Calculations on orthorhombic Nb2RuIrO8 (Imm2) ((001) biaxial strain, ε = +0.5%) with r²SCAN yield a longest distance from Nb to its first shell of neighbours of 2.065 Å and a strain normal to the (001) plane of -0.542 %.

Calculations on CrB-type NbB with r²SCAN yield a longest distance from Nb to its first shell of neighbours of 2.592 Å.

With r2SCAN+D3(BJ), we obtain for orthorhombic Zr2NbReS8 (Imm2) (+1.5% [001] uniaxial strain) a longest distance from Nb to its first shell of neighbours of 2.514 Å and a mean transverse strain of -0.397 %.

Calculations on monoclinic PtNb2Se6 (C2/m) (at a pressure of 1 GPa) with r2SCAN+D3(BJ) yield a longest distance from Nb to its first shell of neighbours of 2.732 Å and a change in volume of -2.443 %.

With r²SCAN, we obtain for monoclinic Nb6Cr (C2/m) ((010) biaxial strain, ε = +3%) a longest distance from Nb to its first shell of neighbours of 3.518 Å and a strain normal to the (010) plane of -3.285 %.

With r2SCAN+D3(BJ), we obtain for monoclinic NbOBrI2 (C2/m) ((010) biaxial strain, ε = +1%) a longest distance from Nb to its first shell of neighbours of 1.928 Å and a strain normal to the (010) plane of -0.050 %.

With r²SCAN, we obtain for orthorhombic Hf3NbO8 (Cmmm) (+2% [001] uniaxial strain) a longest distance from Nb to its first shell of neighbours of 2.186 Å and a mean transverse strain of -0.712 %.

Calculations on orthorhombic Nb5Cr (Cmmm) ((001) biaxial strain, ε = +2%) with r²SCAN yield a longest distance from Nb to its first shell of neighbours of 3.524 Å and a strain normal to the (001) plane of -2.072 %.